Calculated properties

| formula | symmetry | case | method | remark | result |
|---|---|---|---|---|---|
| CoNi3 | R-3m, rhombohedral | (10-10)-oriented surface, 5.6 Å film | HSE06 | doubtful: the cells may be in different spin or electronic states, so their differences needn't come from the stated change | average DOS within approximately ±0.2 eV of the Fermi level 0.269 states/eV per atom; DOS spin polarization near EF -12.49 %; highest spin moment of any atom 2.198 μB |
| AuPd3Sb8 | R-3, rhombohedral | (0001)-oriented surface, 3.8 Å film | r2SCAN | - | average DOS within approximately ±0.2 eV of the Fermi level 0.378 states/eV per atom |
| BaCaZn | P4/nmm, tetragonal | (110)-oriented surface, 10.9 Å film | r2SCAN | - | average DOS within approximately ±0.2 eV of the Fermi level 0.999 states/eV per atom |
| AuPd2Zn | Fm-3m, cubic | - | WC | - | average DOS within approximately ±0.2 eV of the Fermi level 0.264 states/eV per atom; average vF 7.642 10⁵ m/s |
| NiSi | C2/m, monoclinic | - | OFR2 | - | average DOS within approximately ±0.2 eV of the Fermi level 0.306 states/eV per atom; average vF 6.584 10⁵ m/s |
| CaC2-type C2Y | - | (001)-oriented surface, 9.2 Å film | LDA | - | average DOS within approximately ±0.2 eV of the Fermi level 0.372 states/eV per atom |
| AlAu2Sr2 | Fdd2, orthorhombic | - | HSEsol | - | average DOS within approximately ±0.2 eV of the Fermi level 0.547 states/eV per atom |
| AsMgPt | F-43m, cubic | (110)-oriented surface, 6.4 Å film | vdW-DF-cx | doubtful | average DOS within approximately ±0.2 eV of the Fermi level 0.464 states/eV per atom |